DFT results

1. (1 0 0) Co₂Pt surface in C2/m, no. 12, outermost layer CoPt, subsurface 2 Co: r2SCAN outer atoms move out from slab middle (Pt) -0.01 Å, outer atoms move out from slab middle (Co) -0.18 Å
2. (10-10) Ti₂GaC MAX phase surface in P6₃/mmc, no. 194, outermost layer Ti₂Ga, subsurface 2 C: r2SCAN outer atoms move out from slab middle (Ti) -0.19 Å, outer atoms move out from slab middle (Ga) -0.45 Å
3. (1 1 -1) clinopyroxene SrCoGe₂O₆ surface, outermost layer SrO, subsurface O: r2SCAN+U outer atoms move out from slab middle (O) -0.09 Å, outer atoms move out from slab middle (Sr) -0.10 Å
4. (1 1 4) Mn₃Co₄Si surface in I4/mmm, no. 139, outermost layer Mn₃Co₄Si, subsurface Mn₃Co₄Si: r2SCAN outer atoms move out from slab middle (Co) 0.06 Å, outer atoms move out from slab middle (Mn) 0.01 Å, outer atoms move out from slab middle (Si) -0.19 Å
5. (10-10) InAlO₃ surface in P6₃/mmc, no. 194, outermost layer AlO₂, subsurface In₂O₂: r2SCAN outer atoms move out from slab middle (Al) -0.33 Å, outer atoms move out from slab middle (O) 0.10 Å
6. (1 1 0) Hf₃ZrBN₃ surface in Pm-3m, no. 221, outermost layer half a plane of Hf₂N₂, subsurface HfZrBN: r2SCAN outer atoms move out from slab middle (Hf) -0.20 Å, outer atoms move out from slab middle (N) -0.17 Å
7. GdVO4 in I41/a, (101) surface, ending in Gd over O: r2SCAN outer atoms move out from slab middle (Gd) -0.34 Å
8. (1 0 0) tetragonal yttrium oxyfluoride surface, outermost layer YOF, subsurface YOF: r2SCAN outer atoms move out from slab middle (Y) -0.17 Å, outer atoms move out from slab middle (O) 0.26 Å, outer atoms move out from slab middle (F) -0.18 Å
9. (1 0 0) Ca₃Zn surface in Cmcm, no. 63, outermost layer Ca₃Zn, subsurface Ca₃Zn: r2SCAN outer atoms move out from slab middle (Ca) -0.04 Å, outer atoms move out from slab middle (Zn) -0.21 Å
10. Rb2MnTe2 in Ibam, (010) surface, ending in Rb over Te: r2SCAN+rVV10 outer atoms move out from slab middle (Rb) -0.02 Å
11. (1 1 0) PbTe₃ surface in P4/nmm, no. 129, outermost layer PbTe₃, subsurface PbTe₃: r2SCAN+rVV10 outer atoms move out from slab middle (Pb) -0.12 Å
12. Y2NbRu2 in Immm, (011) surface, ending in Y over Ru: r2SCAN outer atoms move out from slab middle (Y) -0.04 Å
13. (0 0 1) Nb₂P₅ surface in Pnma, no. 62, outermost layer P, subsurface P, 2 Nb and P: r2SCAN outer atoms move out from slab middle (P) -0.15 Å
14. Ni7PtSi8 in P-1, (001) surface, ending in Ni3PtSi4 over Ni4Si4: r2SCAN outer atoms move out from slab middle (Ni) -0.25 Å, outer atoms move out from slab middle (Pt) -0.04 Å
15. (0001) Ba₂SrWO₆ surface in R-3, no. 148, outermost layer half a plane of Sr, subsurface Ba: r2SCAN outer atoms move out from slab middle (Sr) -0.16 Å
16. (1 0 0) Mg₂CoRh₅B₂ surface in P4/mbm, no. 127, outermost layer Rh, subsurface Mg: r2SCAN outer atoms move out from slab middle (Rh) -0.14 Å